Computed values

NiO (R-3m, no. 166), nickel-site copper, 1 out of 14 by PBE -> a-axis length 2.971 Å, unit-cell edge length c 7.243 Å, average nearest-neighbor distance at the 6-coordinate dopant site 2.150 Å, relative variation of the volume per atom 0.266 %
Ta2AsP (Imm2), (010) surface, 5.1 Å film by PBEsol -> vacuum work function 4.6 eV
B2 AuZn (Pm-3m), neutral B interstitial, 32-atom cell by PBE -> density of states N(E) averaged over approximately EF ± 0.4 eV 0.244 states/eV per atom
chalcopyrite CuInSe2 (110) surface (I-42d, no. 122), 6.1-Å-thick slab by MACE-MPA-0 (machine-learned potential) -> surface energy per unit area 0.3 J m⁻²
2H-SiC (P63mc) by PBEsol -> a-axis length 3.081 Å, unit-cell edge length c 5.057 Å, ρ 3.202 g cm⁻³, mean NN distance 1.887 Å, smallest separation between two non-hydrogen atoms 1.887 Å; vs measured: a = 3.08, c = 5.05 Å (2H (wurtzite)), density 3.2 g/cm³ (2H wurtzite, single crystal, X-ray density, X-ray diffraction)
GeCrTe3, nanosheet by PBE+U -> theoretical largest energy gap near the Fermi level 0.388 eV, theoretical occupied-unoccupied gap 0.388 eV
Ti5NbRu6 (I4/mmm, no. 139), neutral vacant titanium site (site 1 of 3), relative to the pure elements, supercell of 24 atoms by r2SCAN -> energy of formation 3.6 eV
AlB2-type TiB2 (P6/mmm), neutral H interstitial, 24-atom cell by PBE -> density of states N(E) averaged over approximately EF ± 0.4 eV 0.169 states/eV per atom
TiMoN (110) surface (I4_1md, no. 109), 7.4-Å-thick slab by PBE -> density of states N(E) averaged over approximately EF ± 0.2 eV 0.826 states/eV per atom
rock-salt LaAs (Fm-3m), (001) surface, 9.3 Å film by PBE+SOC -> CBM depth below vacuum 3.6 eV
HfZrO4 (010) surface (Pc, no. 7), 5.0-Å-thick slab by PBEsol -> VBM depth below vacuum 7.3 eV
CoPtSi2 (010) surface (Pmc2_1, no. 26), 11.8-Å-thick slab by PBEsol -> surface energy per unit area 2.3 J m⁻²